First-principles data

- MnLaPO (P4/nmm, No. 129): HSE06 ΔHf -2.15 eV per atom
- FeCaLiF6 (P312, No. 149): r2SCAN+U ΔHf -3.31 eV per atom
- PbIr (P6/mmm, No. 191): r2SCAN ΔHf 0.26 eV per atom
- Sr2PN3 (Cm, No. 8): HSE06 ΔHf -1.01 eV per atom
- Cu3Te2 (P4mm, No. 99): r2SCAN+rVV10 ΔHf -0.04 eV per atom
- FeFrSe2 (C2/c, No. 15): r2SCAN+rVV10 ΔHf -0.94 eV per atom
- EuSO4 (R3m, No. 160): r2SCAN+rVV10 ΔHf -2.32 eV per atom
- IrRhMn (P4/mmm, No. 123): r2SCAN ΔHf -0.31 eV per atom
- Fe2P-type Mn2P (P-62m, No. 189): r2SCAN ΔHf -0.54 eV per atom
- Tl2Pt3 (P6_3/mmc, No. 194): r2SCAN ΔHf -0.16 eV per atom
- Li2ZrS3 (C2/m): r2SCAN ΔHf -1.71 eV per atom
- Ba2ClF3 (P4mm, No. 99): r2SCAN+rVV10 ΔHf -3.87 eV per atom